Calculated properties

Compound  Symmetry  Case  Method  Result
K3O6Sb2Tm  P-3m1, no. 164  -  r2SCAN  Sb 5p orbital occupancy per atom 1.8; Sb 5p-band center vs. VBM (occupied states) -3.11 eV; O 2p orbital occupancy per atom 5.1; O 2p-band center vs. VBM (occupied states) -2.09 eV
CaMgPd2Ga2  P-3m1  -  r2SCAN  average Bader charge of Ca 1.44 e; average Bader charge of Mg 1.59 e; average Bader charge of Pd -1.31 e; average Bader charge of Ga -0.20 e
cesium rubidium niobium bromide Cs2RbNbBr8  P2/m, no. 10  -  r2SCAN + SOC  energy separation of the spin-split valence bands 0.00 meV; spin-splitting parameter α of the valence band 0.00 eV Å; energy separation of the spin-split conduction bands 0.00 meV; k-linear conduction-band spin-splitting coefficient 0.00 eV Å
C16H11ClN2O4  P-1, no. 2  -  r2SCAN+rVV10  energy separation between the two highest valence bands 0.00 eV
Y2Rh3Zn intermetallic  P6_3/mmc, no. 194  -  r2SCAN  free-carrier plasma frequency 3.37 eV; root-mean-square Fermi velocity 3.06 ×10⁵ m/s; electrical resistivity times electron MFP 14.3 ×10⁻¹⁶ Ω m²; plasma frequency along the direction where it is lowest 3.29 eV; largest intraband plasma frequency 3.52 eV; ρ × λ (best axis) 13.9 ×10⁻¹⁶ Ω m²
Hf2NiN  Cmcm  -  r2SCAN  magnitude of C_Q(N) 0.651 MHz; highest nuclear quadrupole resonance frequency of nitrogen 0.597 MHz
C18H19NO2  P-1, no. 2  -  r2SCAN+rVV10  V/N 9.0 Å³ per atom
tantalum niobium carbide TaNb2C2  R-3m, no. 166  -  r2SCAN  DOS(E_F) (with SOC) 0.31 per eV per atom; binding energy per atom relative to free atoms (SOC included) 7.74 eV/atom
thallium gallium chromium chloride Tl2GaCrCl6  P-1, no. 2  -  r2SCAN+U+rVV10  heat of formation -1.19 eV/atom
ScAu5 intermetallic  Cmmm, no. 65  -  r2SCAN  first-neighbor distance r(Au–Au) 2.86 Å; nearest-neighbour Sc–Au distance 2.88 Å
C11H11NO3  P-1  -  r2SCAN+rVV10  C 2p orbital occupancy per atom 2.6; C 2p-band center vs. VBM (occupied states) -5.36 eV; H 1s orbital occupancy per atom 0.6; H 1s-band center vs. VBM (occupied states) -5.67 eV; O 2p orbital occupancy per atom 4.5; O 2p-band center vs. VBM (occupied states) -4.25 eV
sodium mercury aluminum chloride NaHgAlCl4  P2_1/m, no. 11  -  r2SCAN+rVV10  EFG V_zz (Na) 0.45 ×10²¹ V/m²; η_Q(Na) 0.51; magnitude of C_Q(Na) 1.13 MHz; highest nuclear quadrupole resonance frequency of sodium 0.590 MHz; EFG V_zz (Al) -1.10 ×10²¹ V/m²; η_Q(Al) 0.01
aluminum chromium sulfide AlCr2S4  Fd-3m, no. 227  -  r2SCAN  DOS at E_F 0.42 per eV per atom
YPtZnAl2  I4mm  -  r2SCAN  hyperbolic window width 0.00 eV; average imaginary part of the interband relative permittivity (800–2500 nm) 38
titanium vanadium gallium carbide Ti2V4Ga3C3  C2/c, no. 15  -  r2SCAN  heat of formation -0.69 eV/atom
CsHO4S  P2_1/c, no. 14  -  r2SCAN shifted to the HSE06 gap  direct absorption edge (α = 1 μm⁻¹) 8.81 eV; calculated absorption edge offset above E_g 1.37 eV; direct absorption edge (α = 10 μm⁻¹) 9.34 eV; direct optical absorption coefficient α at λ = 589 nm 0.00 per μm; maximum theoretical PV efficiency for a 0.5-micrometer-thick absorber (direct absorption only) 0.0 %
VMnRh6 intermetallic  P4/mmm, no. 123  -  r2SCAN  stiffness matrix element C11 374 GPa; stiffness matrix element C12 185 GPa; stiffness matrix element C13 178 GPa; stiffness matrix element C33 373 GPa; stiffness matrix element C44 171 GPa; stiffness matrix element C66 191 GPa
Zr3Au2Zn9 intermetallic  Immm, no. 71  -  r2SCAN  DOS(E_F) (with SOC) 0.41 per eV per atom
La2Co2GeSi  P4mm  -  r2SCAN  shear modulus 33.5 GPa; Young's modulus E 84.1 GPa; transverse contraction ratio 0.25; density ρ 6.71 g cm⁻³; inverse volume compressibility 53.7 GPa; universal anisotropic index 2.2
rubidium tantalum sulfide Rb4Ta2S11  Pca2_1, no. 29  -  r2SCAN+rVV10  average Bader charge of Rb 0.84 e; average Bader charge of Ta 2.12 e; average Bader charge of S -0.69 e
Fr3H2Cl  P-3m1  -  r2SCAN+rVV10  V/N 36.5 Å³ per atom
titanium manganese ruthenium silicide Ti3Mn2RuSi3  Amm2, no. 38  -  r2SCAN  Ti 3d partial density of states at the Fermi level per eV per Ti atom 0.58; Mn 3d partial density of states at the Fermi level per eV per Mn atom 0.70; Ru 4d partial density of states at the Fermi level per eV per Ru atom 0.52; Si 3p partial density of states at the Fermi level per eV per Si atom 0.11
AsC2SSc4  P-6m2, no. 187  -  r2SCAN  stiffness matrix element C11 229 GPa; stiffness matrix element C12 81.9 GPa; stiffness matrix element C13 63.9 GPa; stiffness matrix element C33 260 GPa; stiffness matrix element C44 89.5 GPa
kesterite Cu2ZnGeS4  I-4  -  r2SCAN shifted to the HSE06 gap  calculated absorption edge offset above E_g 0.08 eV; direct absorption edge (α = 10 μm⁻¹) 2.64 eV; direct optical absorption coefficient α at λ = 589 nm 2.9 per μm; maximum theoretical PV efficiency for a 0.5-micrometer-thick absorber (direct absorption only) 22.4 %
sodium lithium protactinium sulfide NaLi2PaS4  P2/m, no. 10  -  HSE06  calculated minimum direct band gap 2.68 eV; calculated band gap including spin-orbit coupling 2.51 eV; calculated minimum direct band gap with spin-orbit coupling 2.55 eV
K2NpSbSe4  P2/m  121Sb Mössbauer spectrum  r2SCAN+rVV10  isomer shift at Sb nuclei (InSb standard) -8.27 mm/s; Sb quadrupole interaction eQV_zz 1.38 mm/s; EFG V_zz (Sb) -3.16 ×10²¹ V/m²; η_Q(Sb) 0.79
strontium gallium arsenide Sr5Ga2As6  Pbam, no. 55  -  r2SCAN+rVV10  hole eff. mass (c direction) 0.21 m_e; hole effective mass along the b axis 1.2 m_e; a-axis hole mass m_h,a 20 m_e
iron rhenium fluoride FeReF6  C2/m, no. 12  -  r2SCAN+U  mean Bader basin volume V_Bader of Fe 9.6 Å^3; mean Bader basin volume V_Bader of Re 11.7 Å^3; mean Bader basin volume V_Bader of F 15.0 Å^3
zirconium sulfide Zr9S2  I4_1/amd, no. 141  -  r2SCAN  unscreened Drude plasma energy 1.30 eV; position of the lowest plasmon resonance 18.32 eV; localised surface plasmon Q factor (−ε_1/ε_2) for 633 nm light 0.06; absorptance averaged over the solar spectrum in the opaque limit 41 %; visible transmittance T_vis at a film thickness of 10 nm 21 %; hyperbolic window width 0.00 eV
C11H17NO3S  P-1, no. 2  -  r2SCAN+rVV10  electron DOS mass m_de 14 m_e; conduction-band effective DOS at 300 K 1.4e+21 cm⁻³; energy distance from the lowest conduction band to the next 0.00 eV; effective mass (holes) 11 m_e; effective hole mass for density of states calculations 11 m_e; effective density of states in the valence band at 300 K 9.3e+20 cm⁻³
thulium chromium boride TmCrB4  Pbam, no. 55  -  r2SCAN  Tm 5d partial density of states at the Fermi level per eV per Tm atom 0.066; Cr 3d partial density of states at the Fermi level per eV per Cr atom 0.087; B 2p partial density of states at the Fermi level per eV per B atom 0.010
Li2SbSe4Sm  P2/m, no. 10  -  r2SCAN  heat of formation -1.32 eV/atom